DFT results

formula; space group; functional; reflection dip wavelength λ_dip [nm]; reflectance at the dip minimum [%]
Ag1 Al4 La5; No. 123; r2SCAN; 550; 56
tricopper silicide (Cu3Si); No. 194; r2SCAN; 550; 30
Ca1 Cu3 O12 Rh4; No. 204; r2SCAN; 470; 28
Ir2 Mg8 Pd1; No. 71; r2SCAN; 430; 49
Ba1 Pd1 Si3 Sr1; No. 69; r2SCAN; 480; 32
ZrNiPdGa; F-43m; r2SCAN; 700; 39
Al1 Pt2 Zn1; No. 139; r2SCAN; 490; 40
Fe1 O4 Pt1; No. 109; r²SCAN+U; 670; 20
As1 Pt3 Sr1; No. 107; r2SCAN; 540; 46
Cu1 Ni3 Sr3; No. 63; r2SCAN; 510; 47
PdAg2Zn6; P-62m; r2SCAN; 500; 61
Au2 In5 La4; No. 10; r2SCAN; 410; 45
Ca1 La1 Si3 Zn1; No. 69; r2SCAN; 580; 37
CoNi4Al5; P4/mmm; r2SCAN; 570; 35
Sb1 Ta1 Zr1; No. 139; r2SCAN; 720; 51
Sr3Al2Ge4; C2/m; r2SCAN; 650; 38
Pd2 Sb1 Zr1; No. 194; r2SCAN; 510; 43
Ag1 La2 Rh4 Sb3; No. 115; r2SCAN; 630; 45
Au3 Ga1 Mg1; No. 59; r2SCAN; 700; 67
Hf1 Zr5; No. 189; r2SCAN; 740; 60
ordered Sr0.5Ca0.5LaSe2; No. 10; r²SCAN+rVV10; 490; 9
Hf4Rh5In; P4/mmm; r2SCAN; 410; 38
Cr1 Fe1 Mn1 Sb1; No. 216; r2SCAN; 540; 42
Ag3 Mg2 Sc1; No. 123; r2SCAN; 400; 50
Heusler Pd2MnSb; Fm-3m; r2SCAN; 600; 43
Mn2RuRh; P4/mmm; r2SCAN; 420; 49
Mg3 Sn4; No. 166; r2SCAN; 420; 47
In3 Pt1 Sr1; No. 107; r2SCAN; 390; 47
Au2 Ga2 Mg1; No. 194; r2SCAN; 460; 64
ordered PtSb0.5As0.5; No. 156; r2SCAN; 690; 57
Ba2 Ir1 Rh3 Sn4; No. 115; r2SCAN; 650; 51
SrCo2P2N; I4/mmm; r2SCAN; 520; 27